First-principles data

formula  symmetry  system  functional  remark  result
Sc5AsSe5  C2/m  -  HSE06 hybrid DFT  -  density of states within about 0.4 eV of the Fermi level 0.273 states/eV per atom
Sr3PtGa3Ge2  P31m  neutral antisite platinum on the gallium sublattice, 27 atoms per supercell, pure elements as reference  r2SCAN meta-GGA  -  defect formation energy -0.30 eV
LaBiO4  -  (001) film, about 10 Å thick (on the ordered crystal's own axes)  vdW-DF-cx  -  electron affinity 5.25 eV
Ta7Mo  P-1  -  r2SCAN meta-GGA  -  density of states within about 0.4 eV of the Fermi level 1.156 states/eV per atom
SnHg3Se4(100) slab  I-42m  d_slab = 15.7 Å  HSE06 hybrid DFT  -  calculated smallest direct gap 0.715 eV
CdZn2STe2(100) slab  I-4m2  d_slab = 6.3 Å  HSE06 hybrid DFT  -  mean distance to the nearest neighbour 2.516 Å; distance between the film's outermost nuclei 4.851 Å; shortest distance between two atoms 2.307 Å
Sr2Cu4AlGe3  P-4m2  -  optPBE-vdW  -  density of states within about 0.4 eV of the Fermi level 0.424 states/eV per atom
Ti3Sn  Pm-3n  neutral titanium vacancy, 32-site supercell  DFT (PBEsol)  -  density of states within about 0.4 eV of the Fermi level 1.451 states/eV per atom
ordered WS0.5Se1.5  P3m1  substitutional chromium on the tungsten site (site 4 of 4), substituted fraction x = 1/12  optPBE-vdW  -  calculated widest gap near the Fermi level 0.784 eV; calculated gap between filled and empty levels 0.784 eV
Mg3TiRh4(11-20) slab  R-3m  d_slab = 4.3 Å  r²SCAN+D3(BJ)  -  work function 4.21 eV
CaNi2In2  I4/mmm  neutral Ca-on-Ni antisite, 25-atom cell  WC  -  density of states within about 0.4 eV of the Fermi level 0.641 states/eV per atom
Ti2FePdSb2  I-42d  -  DFT (PBEsol)  -  volume 17.8 Å³/atom
Ti4GaAlN2(11-20) slab  P-6m2  d_slab = 7.4 Å  HSE06 hybrid DFT  doubtful: it includes the strain energy of another functional's geometry  surface energy 2.34 J/m2
CaMgZn2Al(100) slab  I-4m2  d_slab = 8.4 Å  MVS  -  work function 3.45 eV
HfMoSn2Se8  C2/m  -  rev-vdW-DF2  -  energy of formation -0.55 eV/atom
SrMnSi(100) slab  P4/nmm  d_slab = 3.9 Å  HSE06 hybrid DFT  -  calculated band gap 0.00 eV
Zr3Ti4NiSi8  Pm  neutral zirconium vacancy (site 2 of 3), 32 atoms per supercell, pure elements as reference  r2SCAN meta-GGA  -  defect formation energy 3.48 eV
MnFe2PtNi2  P4mm  (110) surface, 7.4 Å film  HISS  not the ground state; doubtful: the cells may be in different spin or electronic states, so their differences needn't come from the stated change  net moment 2.11 μB/atom
MgTi2Mo(110) slab  P4/mmm  d_slab = 9.1 Å  optPBE-vdW  -  surface energy 1.79 J/m2
ZrTaC  C2/m  (110) surface, 9.1 Å film  DFT (PBEsol)  -  density of states within about 0.2 eV of the Fermi level 0.741 states/eV per atom
La2Ni2GeSi  P-6m2  neutral Si vacancy, 24-atom cell, from the pure elements  r²SCAN+rVV10  doubtful: it includes the strain energy of another functional's geometry  defect formation energy 2.75 eV
4Ha-TaSe2  -  substitutional titanium on the tantalum site (site 2 of 3), substituted fraction x = 1/16  rev-vdW-DF2  doubtful: the cells may differ in a second way, such as a distortion that only some of them made, so their differences needn't come from the stated change  density of states within about 0.4 eV of the Fermi level 0.635 states/eV per atom
SrLaAsS  R3m  -  MACE-MPA-0+D3(BJ) (machine-learned potential)  -  energy of formation -1.87 eV/atom
BaSc4Al5  P4/mmm  -  PET-MAD-S 1.6 (machine-learned potential)  -  energy of formation -0.38 eV/atom
Sc3Hf2NbN6(010) slab  C2/m  d_slab = 9.4 Å  r2SCAN meta-GGA  -  density of states within about 0.2 eV of the Fermi level 0.572 states/eV per atom
Ti3TaC  C2/m  -  HISS  -  density of states within about 0.4 eV of the Fermi level 0.607 states/eV per atom
SrCaRh2Ge2  P4mm  -  PET-OMAD-S (machine-learned potential)  -  bulk modulus 54 GPa
Sc3As2S  C2/m  -  r2SCAN meta-GGA  -  calculated band gap 0.00 eV
matlockite-type BaFI(100) slab  -  d_slab = 9.2 Å  HSE06@PBE  -  electron affinity 1.27 eV
MnVB6  Cm  -  MACE-MPA-0 (machine-learned potential)  -  energy of formation -0.37 eV/atom
AlNbO4  C2/c  -  HSE06 hybrid DFT  -  calculated widest gap near the Fermi level 4.258 eV; calculated gap between filled and empty levels 4.258 eV
Sc7As2Te2  Imm2  neutral Te vacancy (8-fold site), 33-atom cell  DFT (PBEsol)  doubtful: the average over energy may be far from the value at the Fermi level itself, and can even change the other way  density of states within about 0.4 eV of the Fermi level 1.063 states/eV per atom